Computed values

According to GGA-PBEsol, LiMgN (Pnma) (-4.5% (100) biaxial strain) has a lowest optical phonon at the zone centre (negative if imaginary) of 173.5 cm⁻¹ and a mean electronic relative permittivity of 4.996.
At the rev-vdW-DF2 level, ordered Sn0.5Ge0.5S0.25Se0.75 (Pm) (under biaxial strain of +2.4% in the (001) plane, other dimensions fixed) shows a hole mass (harmonic mean over directions) of 0.287 m_e, an energy relative to the unstrained cell of 6.915 meV/atom and a mean in-plane stress, positive in tension of 1.831 GPa.